DFT results

Q: What does r²SCAN+rVV10 give for trigonal K₃ScV₂O₈ (P-3m1)?
A: The magnetization M is 0.0 Bohr magnetons per atom.

As measured, MgSe (F-43m) has a band gap of 4.05 eV (zinc blende, 300 K).
Task: estimate the r²SCAN+rVV10 result for zincblende MgSe.
Answer: computed lowest direct bandgap 3.31 eV

Task: estimate the r²SCAN result for trigonal Sc₃Mg₂Os (P-3m1).
Answer: magnetization M 0.0 Bohr magnetons per atom

Task: estimate the r²SCAN result for rhombohedral Y₈Zr₂₄BN₃₂ (R3m) (spin-paired calculation).
Answer: volume 13 Å³ per atom